Within HSE06 ΔSCF on r2SCAN+rVV10 geometries, an O atom (bonded to S, and to Al of the surface) of intact adsorbed MeSO3H on amorphous Al2O3 with 7.2 OH groups/nm² (coverage 0.90 per nm²) (remark: not checked against measurements; one small patch, and a learned potential made the glass; the surface is metastable, as it has a lower form; at best metastable, as a reacted form is lower) is found to have a core-level O 1s binding-energy shift (relative to O bonded to S in gaseous MeSO3H) of -0.24 eV.
Within LAK ΔSCF on r2SCAN geometries, the O atom (of those within 4 Å) whose 1s level changes most at an O vacancy holding one H (charge -1; with two electrons trapped on metals) in amorphous InGaZnO_x (In/Ga/Zn molar ratio 3/1/1) (remark: not checked against measurements; a learned potential made the glass; without the cell's charged background, about 0.2 eV higher per unit of positive charge; most sites may ionize in a larger cell; some sites include a lasting rearrangement of the glass; most sites are probably less stable than at charge +1) is found to have a core-level O 1s binding-energy shift (relative to its element's mean in the defect-free film, mean over 9 sites) of -0.49 eV, a core-level O 1s binding-energy shift (relative to its element's mean in the defect-free film, lowest of 9 sites) of -1.41 eV and a core-level O 1s binding-energy shift (relative to its element's mean in the defect-free film, highest of 9 sites) of 0.33 eV.
An O atom (of a hydroxyl; neighbours Zn at 1.88 Å (which has 4 O), In at 2.20 Å (6 O); H at 0.997 Å; 1.0 Å from the defect) at an O vacancy holding two H (charge +2; as one H on metal and a hydroxyl; the missing O was bonded to 1 In, 1 Ga and 2 Zn; nearest metals Ga at 1.9 Å, Zn at 2.1 Å, Zn at 2.5 Å, In at 2.6 Å and Ga at 3.5 Å) in InGaZnO4 (amorphous, quench rate = 3 K/ps) was studied in r2SCAN ΔSCF (remark: a learned potential made the glass; includes a lasting rearrangement of the glass; without the cell's charged background, about 0.2 eV higher per unit of positive charge), where its core-level O 1s binding-energy shift (relative to its element's mean in the defect-free film) equals 0.65 eV.
A complex of sodium at the zinc position and an oxygen vacancy in ZnO (charge +1, atom: O with 3 Zn at 1.91 to 1.92 Å and 1 Na at 2.16 Å, 2.2 Å from the defect) was studied in r2SCAN ΔSCF (remark: such values missed their lab check), where its core-level O 1s binding-energy shift (relative to the perfect crystal) equals -0.39 eV, its initial-state part of the O 1s shift (relative to the perfect crystal) equals -0.52 eV and its final-state (screening) part of the O 1s shift (relative to the perfect crystal) equals 0.13 eV.
Titanium at the gallium position in β-Ga2O3 (charge +1, on the Ga site with 6 O at 1.94 to 2.08 Å, atom: O with 2 Ga at 1.87 to 2.03 Å and 1 Ti at 1.88 Å, 1.9 Å from the defect) was studied in r2SCAN ΔSCF (remark: such values missed their lab check), where its core-level O 1s binding-energy shift (relative to the same site in the perfect crystal) equals 0.69 eV, its core-level O 1s binding-energy shift (relative to the mean over O's sites in the perfect crystal) equals 0.47 eV, its initial-state part of the O 1s shift (relative to the same site in the perfect crystal) equals 0.98 eV and its final-state (screening) part of the O 1s shift (relative to the same site in the perfect crystal) equals -0.29 eV.
An O atom (neighbours In at 2.00 Å (which has 6 O), In at 2.09 Å (5 O), In at 2.10 Å (6 O); 3.38 Å from the defect) at an O vacancy holding one H (charge +1; as H on metal; the missing O was bonded to 2 In and 2 Zn; nearest metals In at 1.9 Å, Zn at 1.9 Å, In at 2.4 Å, Zn at 2.4 Å and Zn at 3.7 Å) in amorphous InGaZnO_x (In/Ga/Zn molar ratio 2/1/3) was studied in LAK ΔSCF on r2SCAN geometries (remark: not checked against measurements; a learned potential made the glass; without the cell's charged background, about 0.2 eV higher per unit of positive charge), where its core-level O 1s binding-energy shift (relative to its element's mean in the defect-free film) equals -0.55 eV.
Within PBEsol ΔSCF on HSE06 geometries, the mean line of the regular O atoms inside the amorphous SiO2 on the channel's lower face in a stack of film of Al2O3 on SiO2-covered Si(001) (remark: one small model of the interface; includes this model's interface dipole) is found to have a core-level O 1s binding-energy shift (relative to the mean line inside the amorphous SiO2 on the channel's upper face) of -0.21 eV.
An O atom (bonded to 2 Hf at 2.10 to 2.27 Å and 2 Zr at 2.13 to 2.26 Å; 5.4 Å into the orthorhombic Hf0.5Zr0.5O2 from the interface) in a stack of o-phase Hf0.5Zr0.5O2(100) on an amorphous Al2O3 layer was studied in HSE06 ΔSCF (remark: atoms' shifts narrowly missed their lab check; one small model of the interface; the alloy is an ordered stand-in), where its core-level O 1s binding-energy shift (relative to the mean line inside the orthorhombic Hf0.5Zr0.5O2) equals 0.22 eV.
Within PBEsol ΔSCF on r2SCAN+rVV10 geometries, an O atom (bonded to C, and to Mo of the surface) of intact adsorbed RuCpEt(CO)2 on Mo(110), with half a layer of O in threefold hollows (2×1) (coverage 0.89 per nm²) (remark: not checked against measurements) is found to have a core-level O 1s binding-energy shift (relative to O bonded to C in gaseous RuCpEt(CO)2, after adding the adsorbate-free surface's work function) of -2.08 eV.
An O atom (bonded to C, and to Cu of the surface; accepting an H bond from O) of intact adsorbed hexafluoroacetylacetone (enol) on pristine copper (111) substrate (coverage 1.14 per nm²) was studied in PBEsol ΔSCF on r2SCAN+rVV10 geometries (remark: not checked against measurements), where its core-level O 1s binding-energy shift (relative to O bonded to C in gaseous Hhfac, after adding the adsorbate-free surface's work function) equals -3.33 eV.
Within PBEsol ΔSCF on HSE06 geometries, an O atom (bonded to 2 Si at 1.59 to 1.60 Å with an angle of 153°; 2.0 Å into the amorphous SiO2 from the interface) in a stack of monoclinic ZrO2(001) film on an amorphous SiO2 substrate (remark: atoms' shifts narrowly missed their lab check; one small model of the interface; includes this model's interface dipole) is found to have a core-level O 1s binding-energy shift (relative to the mean line inside the monoclinic ZrO2) of 1.59 eV, an initial-state part of the O 1s shift (relative to the mean line inside the monoclinic ZrO2) of -0.09 eV and a final-state (screening) part of the O 1s shift (relative to the mean line inside the monoclinic ZrO2) of 1.68 eV.
Within PBEsol ΔSCF on HSE06+D3(BJ) geometries, an O atom (bonded to 2 Hf at 1.94 to 1.99 Å with an angle of 110°; 0.0 Å from the defect's centre; 1.2 Å into the amorphous HfO2 from the interface) at an O dangling bond (backed by two Hf) (charge -1; 1.2 Å into the amorphous HfO2 from the interface) in a stack of amorphous HfO2 film on a monolayer of MoS2 (remark: atoms' shifts narrowly missed their lab check; one small model of the interface) is found to have a core-level O 1s binding-energy shift (relative to the same atom without the defect) of -2.30 eV, an initial-state part of the O 1s shift (relative to the same atom without the defect) of -1.48 eV and a final-state (screening) part of the O 1s shift (relative to the same atom without the defect) of -0.82 eV.
Within r2SCAN ΔSCF on HSE06 geometries, an O atom (bonded to 1 Ge at 1.74 Å and 2 Hf at 2.18 to 2.20 Å; 1.1 Å into the amorphous HfO2 from the interface) in a stack of HfO2 on Ge(001) (remark: atoms' shifts narrowly missed their lab check; one small model of the interface) is found to have a core-level O 1s binding-energy shift (relative to the mean line inside the amorphous HfO2) of 0.75 eV.
An O atom (in ClMoO2; bonded to Mo; accepting an H bond from O; one of 2 alike) of the adsorbed product of the step O-H* + MoO2Cl2 → O-MoO2Cl* + HCl on Si(111), with one OH on each top Si atom (coverage 0.87 per nm²) was studied in PBEsol ΔSCF on r2SCAN+rVV10 geometries (remark: not checked against measurements; an idealized termination; the product may have lower forms; less sure, as electrons probably drifted into a level that the hole pulls down), where its core-level O 1s binding-energy shift (relative to O bonded to Mo in gaseous MoO2Cl2) equals -2.99 eV.
An O atom (bonded to 2 Si at 1.62 to 1.67 Å with an angle of 129°; 5.1 Å from the defect's centre; 0.8 Å into the amorphous SiO2 from the interface) at interstitial H (charge -1; 0.7 Å into the amorphous SiO2 from the interface) in a stack of SiO2 on Si0.75Ge0.25(001) pseudomorphic to Si was studied in r2SCAN ΔSCF on HSE06 geometries (remark: atoms' shifts narrowly missed their lab check; one small model of the interface; the alloy is an ordered stand-in), where its core-level O 1s binding-energy shift (relative to the same atom without the defect) equals -0.43 eV.
Within r2SCAN ΔSCF, an O atom (neighbours Ga at 1.84 Å (which has 5 O), Ga at 2.09 Å (6 O), In at 2.20 Å (5 O), Ga at 2.25 Å (4 O); 2.43 Å from the defect) at an O vacancy (charge 0; the missing O was bonded to 3 Ga; nearest metals Ga at 1.5 Å, Ga at 1.7 Å, Ga at 2.3 Å, Ga at 3.1 Å and Zn at 3.1 Å) in amorphous InGaZnO_x (In/Ga/Zn molar ratio 1/4/1) (remark: not checked against measurements; a learned potential made the glass) is found to have a core-level O 1s binding-energy shift (relative to its element's mean in the defect-free film) of -0.29 eV.
Within HSE06 ΔSCF on r2SCAN+rVV10 geometries, an O atom (in Cl3HHfLaO2; bonded to H and La; accepting an H bond from O) of the adsorbed product of the step La-O-H* + HfCl4 → La-O-HfCl3* + HCl (earlier: LaCp3 binds at O-H and loses Cp as CpH, then H2O replaces the grafted group's Cp with OH, releasing CpH (twice)) on α-cristobalite SiO2(101) with 4.9 Q³ silanols/nm² (coverage 0.61 per nm²) (remark: not checked against measurements; the product may have lower forms) is found to have a core-level O 1s binding-energy shift (relative to O bonded to 2 H in gaseous H2O) of -3.57 eV.
Within r2SCAN ΔSCF on HSE06 geometries, an O atom (bonded to 2 Si at 1.62 to 1.63 Å with an angle of 145°; 3.5 Å from the defect's centre; 3.8 Å into the amorphous SiO2 from the interface at the Si face (0001) of 4H-SiC) at a Si dangling bond (backed by three O) (charge -1; 4.7 Å into the amorphous SiO2 from the interface at the Si face (0001) of 4H-SiC) in a stack of SiO2 on the {0001} faces of 4H-SiC (remark: atoms' shifts narrowly missed their lab check; one small model of the interface) is found to have a core-level O 1s binding-energy shift (relative to the mean line inside the amorphous SiO2 without the defect) of -1.10 eV.
Within PBEsol ΔSCF on HSE06 geometries, an O atom (bonded to 2 Si at 1.62 to 1.64 Å with an angle of 132°; 5.3 Å from the defect's centre; 1.6 Å into the amorphous SiO2 from the interface) at a regular Si-Si bond with added F (charge 0; spin moment 1 μB; 0.5 Å into the Si from the interface) in a stack of structural model 3 of SiO2 on (001)-oriented Si (remark: atoms' shifts narrowly missed their lab check; one small model of the interface; the mean of any spin-split line; the passivant doesn't stay bonded at the defect; the named bond stays whole, and another breaks) is found to have a core-level O 1s binding-energy shift (relative to the mean line inside the amorphous SiO2 without the defect) of -0.87 eV.
Within PBEsol ΔSCF on HSE06 geometries, an O atom (bonded to 1 H at 0.99 Å, 1 Ga at 1.96 Å and 1 Zn at 2.21 Å; bonded to the added H; 4.0 Å into the amorphous InGa3Zn2O8 from the interface) at W on Ga's site with added H (charge +3; spin moment 1 μB; 2.7 Å into the amorphous InGa3Zn2O8 from the interface) in a stack of a-Al2O3 on a-InGa3Zn2O8 (remark: atoms' shifts narrowly missed their lab check; one small model of the interface; the mean of any spin-split line; includes a wider rearrangement of the stack; a lower structure may be missing) is found to have a core-level O 1s binding-energy shift (relative to the same atom without the defect) of 1.95 eV.
An O atom (neighbours Ga at 1.80 Å (which has 4 O), Ga at 1.85 Å (4 O), Zn at 2.06 Å (4 O); 3.22 Å from the defect) at an O vacancy (charge +2; the missing O was bonded to 2 Ga and 1 Zn; nearest metals Ga at 1.8 Å, Zn at 2.0 Å, Ga at 2.7 Å, Zn at 3.0 Å and Zn at 3.5 Å) in amorphous InGaZnO_x (In/Ga/Zn molar ratio 1/3/6) was studied in HSE06 ΔSCF on r2SCAN geometries (remark: not checked against measurements; a learned potential made the glass; includes a lasting rearrangement of the glass; without the cell's charged background, about 0.2 eV higher per unit of positive charge), where its core-level O 1s binding-energy shift (relative to its element's mean in the defect-free film) equals 0.03 eV.
An O atom (neighbours Zn at 2.00 Å (which has 3 O), In at 2.09 Å (5 O), Zn at 2.17 Å (5 O), Zn at 2.19 Å (4 O); 2.9 Å from the defect) at an O vacancy (charge 0; the missing O was bonded to 2 In and 2 Zn; nearest metals In at 1.6 Å, Zn at 1.8 Å, Zn at 2.1 Å, In at 2.3 Å and Ga at 3.7 Å) in amorphous InGaZnO_x (In/Ga/Zn molar ratio 5/1/6) was studied in LAK ΔSCF on r2SCAN geometries (remark: not checked against measurements; a learned potential made the glass), where its core-level O 1s binding-energy shift (relative to its element's mean in the defect-free film) equals -0.34 eV.
An O atom (neighbours Ga at 1.92 Å (which has 4 O), In at 2.05 Å (5 O), In at 2.14 Å (6 O)) in amorphous In-Ga oxide (In:Ga = 1:2) (defect-free, quenched sample 2) was studied in r2SCAN ΔSCF (remark: not checked against measurements; a learned potential made the glass), where its core-level O 1s binding-energy shift (relative to its element's mean in the defect-free film) equals -0.64 eV.
An O atom (bonded to 3 Hf at 2.04 to 2.16 Å; 1.8 Å from the defect's centre; 3.4 Å into the amorphous HfO2 from the interface) at an O vacancy (charge +2; 2.7 Å into the amorphous HfO2 from the interface) in a stack of a-HfO2 on a-SiO2 was studied in PBEsol ΔSCF on HSE06 geometries (remark: atoms' shifts narrowly missed their lab check; one small model of the interface; includes a wider rearrangement of the stack), where its core-level O 1s binding-energy shift (relative to the mean line inside the amorphous HfO2 without the defect) equals 0.77 eV, its initial-state part of the O 1s shift (relative to the mean line inside the amorphous HfO2 without the defect) equals 0.83 eV and its final-state (screening) part of the O 1s shift (relative to the mean line inside the amorphous HfO2 without the defect) equals -0.06 eV.